Calculated properties

crystal  symmetry  case  method  remark  result
rhodium aluminide (RhAl)  Pm-3m  Ru_{Al}  DFT-PBEsol  it's magnetic in only some functionals  on-site magnetic moment of the Ru point defect, component along the net moment of the supercell 0.00 Bohr magnetons
gaseous BMe2(StBu)⁺  -  doublet, cation of: (tert-butanethiolato)dimethylborane  ωB97X-D3(BJ)  -  Hirshfeld charge q(B) 0.21 e; Hirshfeld charge per methyl ligand 0.05 e; Hirshfeld charge on the tert-butanethiolato ligand 0.69 e; integrated spin density on the B atom (Hirshfeld partitioning) 0.03; Hirshfeld Nα − Nβ for each methyl ligand 0.04; Hirshfeld spin population on the tert-butanethiolato ligand 0.90
gas-phase reaction Co(dmp)2 → Co(dmp) + dmp  -  dmp: 3-dimethylaminopropyl  a collision-limit estimate on r2SCAN-D4//PBE0-D3(BJ)  not checked against measurements; a ground state's spin is unsure  log10 of an upper bound on the high-pressure rate constant in s⁻¹ at 200 °C -10.5; log10 of an upper bound on the high-pressure rate constant in s⁻¹ at 300 °C -4.6; log10 of an upper bound on the high-pressure rate constant in s⁻¹ at 400 °C -0.6
subsurface interstitial B in stepped Mo(321)  -  B coverage of 1.8 atoms/nm², most favorable site 2.15 to 4.3 Å beneath the surface  rev-vdW-DF2  -  smallest of the three boron vibration frequencies in the rigid-lattice approximation 563 1/cm; wavenumber ν̃ of the second highest of three localised boron vibrations in a static lattice 566 1/cm; ν_max(B) (highest of 3 modes, fixed host) 902 1/cm